1. (010)-oriented SnPb4S3Se2 surface in Cm, 4.2 Å film: SevenNet-0 (machine-learned potential) surface energy 0.13 J/m2
2. AlFeBi2O6 in R-3, neutral aluminum antisite on the iron site (Al_{Fe}), 40-atom cell, from the pure elements: PBEsol (remark: not the ground state) formation energy -4.86 eV
3. (0001)-oriented Sn4Pd2Sb surface in R-3m, 9.5 Å film: HSE06 calculated band gap 0.00 eV
4. Al2GaIn2As5 in C2: SevenNet-0 (machine-learned potential) elastic Debye temperature 252.7 K